DFT results

ωB97M-V//ωB97X-D3(BJ) gives gaseous Ni(PH3) (name: (phosphine)nickel) an energy of the optimised anion (weakly bound fragments) relative to the anion at the neutral geometry of -0.33 eV.